Crystal  Symmetry  Theory  Remark  Result
hexagonal RbZnAlP₂  P6₃mc  DFT-r2SCAN  -  energy of formation -0.6 eV/atom
hexagonal LiNi  P-6m2  DFT-r2SCAN  -  volume 11 Å³/atom
trigonal Cs₂Tl₂V₂O₇  P-3m1  DFT-r2SCAN  -  hole mass in the heaviest direction 1.66 mₑ; holes' distance to the next band at their edge 0.76 eV; electrons' least distance to the next band, among the states near their edge 0.00 eV; holes' least distance to the next band, among the states near their edge 0.67 eV
orthorhombic Mg₄HgIn  Pmmm  DFT-r2SCAN  -  density 5.26 g/cm³; cohesive energy 1.74 eV/atom; states at Fermi level 0.325 per eV per atom
tetragonal Sr₂GeP₄  I-42d  DFT-r2SCAN  -  energy of formation -0.8 eV/atom
monoclinic CsTlWO₄  C2/m  DFT-r2SCAN  -  net moment 0.0 μB/atom
orthorhombic zinc tin nitride  Pna2₁  DFT-HSE06  -  calculated band gap 1.4 eV
triclinic silver dimolybdate (Ag₂Mo₂O₇)  P-1  r2SCAN with independent particles and HSE06's gap, where absorption reaches 1 per μm  by direct transitions alone, 0.10 eV above the indirect gap  photon energy at which absorption reaches 1 per μm 3.19 eV